According to rev-vdW-DF2, VF2 (P42/mnm) (remark: not checked against measurements; has imaginary modes; open d shells are described poorly without a U) has a harmonic-phonon reaction free energy for formation from solid V and F<sub>2</sub> gas (200 °C, 1 bar) of -2.266 eV/atom, a harmonic-phonon reaction free energy for formation from solid V and F<sub>2</sub> gas (300 °C, 1 bar) of -2.212 eV/atom and a harmonic-phonon reaction free energy for formation from solid V and F<sub>2</sub> gas (400 °C, 1 bar) of -2.158 eV/atom.

According to HSE06 ΔSCF on r2SCAN geometries, an O atom (neighbours Ga at 1.82 Å (which has 4 O), Ga at 1.85 Å (5 O), Zn at 2.10 Å (5 O); 3.34 Å from the defect) at an O vacancy holding one H (charge +1; as H on metal; the missing O was bonded to 2 In and 2 Zn; nearest metals In at 2.1 Å, In at 2.3 Å, Zn at 2.5 Å, Zn at 3.1 Å and In at 3.7 Å) in amorphous In-Ga-Zn-O (In:Ga:Zn = 2:1:2) (remark: not checked against measurements; a learned potential made the glass; without the cell's charged background, about 0.2 eV higher per unit of positive charge) has a XPS chemical shift ΔE<sub>b</sub> of the O 1s level relative to its mean in the defect-free film of -0.18 eV.

At the ωB97M-V//ωB97X-D3(BJ) level, the gas-phase dissociative electron attachment e⁻ + As(tBu)Cl2 → As(tBu)Cl + Cl⁻ (remark: not checked against measurements) shows a 0 K thermochemical threshold energy of -0.23 eV.

According to a collision-limit estimate on CCSD(T)//PBE0-D3(BJ) with Lindemann falloff, the gas-phase reaction Ru(Me-amd)2(CO)2 → Ru(Me-amd)(CO)2 + Me-amd (Me-amd: N,N'-dimethylacetamidinate) (remark: not checked against measurements; the program warned about an electronic state) has a common logarithm of an upper bound to k in s⁻¹ at 300 °C, N<sub>2</sub> bath gas at 100 Pa of -9.1.

At the B3LYP-D4/C-PCM level, the fourth transition state in the aqueous cleavage of the Si-N bond of Si(NH2)3-NHSiH3 (a cluster model of silicon nitride) by water (helped by NH4⁺) (3 further explicit waters, etchant at 1 mol/L, associative path; at this point: H transfer) shows a Si–N distance to the leaving group of 1.835 Å and a magnitude of the imaginary vibrational frequency of 1007 cm-1.

According to transition-state theory on optB88-vdW//r2SCAN+rVV10, the reaction Hf(NMe2)4 → C8H23HfN4* + H* (by C-H scission; Hf(NMe2)4 = tetrakis(dimethylamido)hafnium) at a full inhibitor layer of (dimethylamino)trimethylsilane (bound by SiMe3(NMe2) → SiC5H14N* + ½ H2; 2.0 per nm²), less one molecule per cell, on bare Co(0001) surface (1.47 nm² cell, gas at 10 Pa) (remark: not checked against measurements; an unconfirmed saddle; with estimated vibrations) has an E<sub>a</sub>(from adsorbed state, 250 °C) in the Arrhenius rate law of 0.66 eV, a lg(k/s⁻¹) for the reaction starting from the adsorbed state, 250 °C of 3.6, a log10 of the back-reaction rate constant in s⁻¹ at 250 °C of 1.9 and a log10 of the reaction probability per surface collision at 250 °C of -3.4.

According to HSE06 ΔSCF on r2SCAN+rVV10 geometries, a C atom (in C2H4O; bonded to H, O and C, and to C of the surface) of reacted MeCHO (turned into C3H7O (with CH3 from the slab, on Si)) on α-cristobalite SiO<sub>2</sub>(101) with OSiMe3 and OH coverages of 2.4 and 2.4 nm⁻² (coverage 0.61 per nm²) (remark: not checked against measurements; one of several forms of this termination; other products may be lower) has a core-level C 1s binding-energy shift (relative to C bonded to H, O and C in gaseous MeCHO) of -2.48 eV.

At the rev-vdW-DF2 level, gaseous Zr2Cl8, the dimer of ZrCl4 (from the crystal with space group P2/c, 2 formula units per primitive cell) shows a permanent electric dipole moment (μ) of 0.00 D and a lowest vibrational frequency in the harmonic approximation of 6 cm-1.